Calculated properties

BiInCl6 (space group C2) | DFT-HSE06 | calculated minimum vertical gap between the valence and conduction bands: 4.73 eV | calculated fundamental gap including spin–orbit effects: 3.67 eV | calculated SOC-corrected minimum direct gap: 3.79 eV
CsGaTe2 (space group C2/c) | DFT-HSE06 | calculated minimum vertical gap between the valence and conduction bands: 2.29 eV | calculated fundamental gap including spin–orbit effects: 2.09 eV | calculated SOC-corrected minimum direct gap: 2.09 eV
AgCu₂ZrCl₈ (space group P-1, no. 2) | DFT-HSE06 | calculated minimum vertical gap between the valence and conduction bands: 1.04 eV
quartz-type BAsO4 (space group P3121) | DFT-HSE06 | calculated minimum vertical gap between the valence and conduction bands: 6.67 eV | calculated fundamental gap including spin–orbit effects: 6.57 eV
FrGdMo₂O₈ (space group P2/c, no. 13) | DFT-HSE06 | calculated minimum vertical gap between the valence and conduction bands: 5.08 eV | calculated fundamental gap including spin–orbit effects: 5.07 eV
KNi₂(SeO₄)₂(OH)·H₂O (space group Cm, no. 8) | DFT-HSE06 | calculated minimum vertical gap between the valence and conduction bands: 4.69 eV
Cs₂Ag₂MnBr₆ (space group R-3m, no. 166) | r²SCAN+U+rVV10 | calculated minimum vertical gap between the valence and conduction bands: 2.13 eV
TaNb₂O₇F (space group Cmmm, no. 65) | DFT-r2SCAN | calculated minimum vertical gap between the valence and conduction bands: 2.95 eV | calculated fundamental gap including spin–orbit effects: 2.26 eV